Computed values

Within HSE06, interstitial O at the Si0.75Ge0.25/Si(001) interface (1.69×10¹⁴ cm⁻²) (remark: the alloy is an ordered stand-in; a nearly equal site gives another shift) is found to have a segregation energy relative to bulk silicon of -0.05 eV, a ΔE_seg (Si0.75Ge0.25 bulk → interface) of 0.02 eV, an energy to move the dopant from the silicon interior to the Si0.75Ge0.25 interior of -0.07 eV and a band line-up shift (Si0.75Ge0.25 minus Si) of 0.08 eV.
Within r²SCAN, TaRu on Ge(001) is found to have an interface energy of 0.73 J m⁻².
Sc2Se3(001) [Fddd] grown on LaAlO3(10-14) [R-3c] was studied in r2SCAN+rVV10, where its work per unit area to separate the interface into two free surfaces equals 1.42 J m⁻², its shortest interfacial contact distance equals 1.92 Å and its interface dipole potential equals 0.13 eV.
LaTe on Cd2SeTe(001) was studied in r²SCAN, where its interface energy equals -0.51 J m⁻².
interstitial Cl at the TiSi(010)/Si(110) interface (1.59×10¹⁴ cm⁻²) was studied in r²SCAN (remark: another sort of site lies lower; a lone dopant may differ; an idealized interface; this method failed its lab check), where its change in the conduction-band Schottky barrier with dopant segregation (doped − undoped) equals 0.11 eV.
Within r2SCAN+rVV10, CuI(110) [F-43m] grown on SrN6(011) [Fddd] is found to have a work per unit area to separate the interface into two free surfaces of 0.43 J m⁻², a shortest interfacial contact distance of 1.98 Å and an interface dipole potential of 0.49 eV.
Within r2SCAN+rVV10, CuAl2(110) [I4/mcm] grown on RuP2(101) [Pnnm] is found to have a shortest interfacial contact distance of 2.31 Å and an interface dipole potential of -0.33 eV.
the junction between LaAl0.75In0.25O3 and AgTaO3 grown on LaAl0.75In0.25O3(001) was studied in a dielectric-dependent hybrid + SOC (remark: this method failed a lab check: barrier for electrons), where its conduction band offset ΔE_c (positive if lower in LaAl0.75In0.25O3) equals -2.305 eV.
Mo5Si3(110) [I4/mcm] grown on Ni(110) [Fm-3m] was studied in r2SCAN+rVV10, where its work per unit area to separate the interface into two free surfaces equals 5.07 J m⁻², its shortest interfacial contact distance equals 2.19 Å and its Φ(Mo5Si3) − Φ(Ni) equals 0.17 eV.
Within r2SCAN+rVV10 with HSE06 band edges, Sr3SiO5(110) [P4/ncc] contacted by SiTe2(0001) [P-3m1] (remark: this method failed a lab check: a barrier's change between two metals on one substrate) is found to have an electron Schottky barrier of 4.45 eV and a hole Schottky barrier of 1.16 eV.
a FeZn/a-Al2O3 gate stack was studied in r2SCAN with HSE06 band edges (remark: a learned potential made the glass; doubtful), where its hole Schottky barrier equals 4.564 eV.
Within r2SCAN+rVV10, CuAlTe2(103) [I-42d] grown on AgAlSe2(103) [I-42d], coincidence cell 3 is found to have a reversible work per unit area to separate the interface into two free surfaces of 1.37 J m⁻², a shortest interfacial contact distance of 2.41 Å and an interface dipole energy of -0.25 eV.
ScB12 on Ge(111) was studied in r2SCAN with HSE06 band edges (remark: this method failed its lab check), where its electron Schottky barrier equals 0.23 eV and its hole Schottky barrier equals 0.42 eV.
PtSn2 on BP(110) was studied in r²SCAN, where its interface energy equals 1.39 J m⁻².
In0.3125Ga0.6875As0.5P0.5/InAs0.25P0.75 on InP(110) was studied in HSE06 + SOC, where its conduction band offset ΔE_c (positive if lower in In0.3125Ga0.6875As0.5P0.5) equals 0.119 eV, its valence band offset ΔE_v (positive if lower in InAs0.25P0.75) equals 0.218 eV, its calculated band gap of In0.3125Ga0.6875As0.5P0.5 equals 0.777 eV and its calculated band gap of InAs0.25P0.75 equals 1.114 eV.
Within r2SCAN+rVV10, MoO2(101) [P42/mnm] grown on CaAl4O7(110) [C2/c] (remark: this method failed a lab check: work of separation) is found to have a work per unit area to separate the interface into two free surfaces of 2.16 J m⁻².
GaP(111)B [F-43m] contacted by WN(0001) [P-6m2] was studied in r2SCAN+rVV10 with HSE06 band edges (remark: this method failed a lab check: a barrier's change between two metals on one substrate), where its electron Schottky barrier equals 0.77 eV and its hole Schottky barrier equals 1.45 eV.
the GaN(110) [F-43m]/Ag2MoO4(110) [Fd-3m] heterojunction was studied in r2SCAN+rVV10 with HSE06 band edges, where its valence band offset ΔE_v (positive if lower in Ag2MoO4) equals -0.14 eV and its conduction band offset ΔE_c (positive if lower in Ag2MoO4) equals -0.63 eV.
InN(0001)A [P63mc] grown on Cd2GeAs4(100) [Pnma] was studied in r2SCAN+rVV10, where its work per unit area to separate the interface into two free surfaces equals 1.66 J m⁻² and its shortest interfacial contact distance equals 1.78 Å.
Within r2SCAN+rVV10 with HSE06 band edges, the BiVO4(11-1) [C2/c]/YCuS2(100) [Pnma] heterojunction is found to have a valence band offset ΔE_v (positive if lower in YCuS2) of -2.47 eV and a conduction band offset ΔE_c (positive if lower in YCuS2) of -1.98 eV.
the ZnTe(001)–TiPt8 interface was studied in r2SCAN with HSE06 band edges (remark: this method failed its lab check), where its electron Schottky barrier equals 1.47 eV and its hole Schottky barrier equals 0.49 eV.
Within r2SCAN+rVV10, Ti(10-10) [P63/mmc] grown on PbZrO3(011) [Pbam] is found to have a shortest interfacial contact distance of 1.80 Å and an interface dipole potential of 0.15 eV.
Within HSE06 + SOC, the junction between InAsP (56.25% P) and In0.4375Al0.125Ga0.4375As grown on InP(001) is found to have a conduction band offset ΔE_c (positive if lower in InAs0.4375P0.5625) of 0.063 eV, a valence band offset ΔE_v (positive if lower in In0.4375Al0.125Ga0.4375As) of -0.122 eV, a calculated band gap of InAs0.4375P0.5625 of 0.896 eV and a calculated band gap of In0.4375Al0.125Ga0.4375As of 0.837 eV.
Within HSE06 + SOC, the junction between InAsP (37.5% P) and InAlP (62.5% In) grown on In0.875Ga0.125P(001) is found to have a conduction band offset ΔE_c (positive if lower in InAs0.625P0.375) of 0.803 eV, a valence band offset ΔE_v (positive if lower in In0.625Al0.375P) of 0.548 eV, a calculated band gap of InAs0.625P0.375 of 0.704 eV and a calculated band gap of In0.625Al0.375P of 2.055 eV.